DFT results

A two-dimensional crystal of monoclinic VMg$_{2}$I$_{6}$ (No. 12) (1 layer) was studied in rVV10 (remark: doubtful), where its directionally averaged hole effective mass (harmonic mean) equals 3.990 m_e.
The (10-11) surface of LaC8 (P6/mmm) (9.5 Å film) was studied in HSEsol, where its computed energy gap equals 0.00 eV.
trigonal AlGa$_{7}$Te$_{2}$Se$_{6}$ (No. 156) was studied in DSH, where its computed widest DOS gap near the Fermi level E$_{F}$ equals 1.888 eV and its computed energy of the lowest unoccupied state relative to the highest occupied state equals 1.888 eV.
In the lab, Al2O3 (C2/m) shows a band gap of 7.4 eV (θ). theta-alumina (No. 12) was studied in HSE06, where its computed widest DOS gap near the Fermi level E$_{F}$ equals 6.568 eV and its computed energy of the lowest unoccupied state relative to the highest occupied state equals 6.568 eV.
Neutral antisite chromium on the tellurium sublattice ($\mathrm{Cr_{Te}}$) (site 1 of 2) in rhombohedral CrCsTe$_{2}$ (No. 160) (28-atom cell) was studied in HSE06 (remark: doubtful), where its computed widest DOS gap near the Fermi level E$_{F}$ equals 0.447 eV.
The (110) surface of Sc2InAlN4 (P4/mmm) (11.1 Å film) was studied in r2SCAN+D3(BJ)-ATM, where its computed minimum vertical band gap equals 0.856 eV.
A neutral gallium-site vacancy ($\mathrm{V_{Ga}}$) in tetragonal Ga$_{2}$ScY$_{2}$ (No. 127) (30-atom cell, from the pure elements) was studied in HSE06 (remark: doubtful: it includes the strain energy of another functional's geometry), where its E$_{f}$ equals 2.21 eV.
Within r²SCAN, a neutral C vacancy in YbNiC2 (Amm2) (32-atom cell) (remark: 4f moments left out) is found to have an electronic DOS in a window of about ±0.4 eV centered on the Fermi energy of 0.158 states/eV per atom, a total spin moment per cell of 0.001 μ_B and a maximum local spin moment of 0.000 μ_B.
tetragonal Ag$_{4}$Au$_{5}$ (No. 139) was studied in r²SCAN, where its formation enthalpy equals -0.06 eV per atom.
Within HSE06, the hexagonal SnInTi$_{4}$C$_{2}$(11$\bar{2}$0) surface (No. 187) (4.7 Å film) is found to have a workfunction of 3.66 eV.
A neutral boron interstitial defect ($\mathrm{B_{i}}$) in tetragonal La$_{8}$Si$_{5}$As (No. 82) (28-atom cell) was studied in r2SCAN+SOC, where its electronic DOS in a window of about ±0.4 eV centered on the Fermi energy equals 0.564 states/eV per atom.
Within HSE06, the rhombohedral AgBr$_{3}$(10$\bar{1}$0) surface (No. 166) (12.1 Å film) is found to have an ionization potential (IP) of 7.00 eV.
Within r²SCAN, a gold-on-zinc substitution ($\mathrm{Au_{Zn}}$) in tetragonal ZnAg$_{2}$Cl$_{4}$ (No. 82) (1 in 5) is found to have a ΔE$_{sub}$ of 3.55 eV.
Within PBEsol, the (1 0 0) face of ThCr2Si2-type ErFe2Ge2 (film thickness 3.9 Å) is found to have a workfunction of 4.23 eV.
Within HSE06, trigonal BiRu$_{2}$O$_{6}$ (No. 162) is found to have a computed energy gap of 0.00 eV.
Within r²SCAN, monoclinic Ni$_{5}$CoTi$_{6}$ (No. 12) (remark: doubtful: the cell and its end members may not have kept one structure) is found to have an energy of mixing ΔE$_{mix}$ (reference states: TiCo and TiNi, both in space group Immm) of 0.805 meV/atom.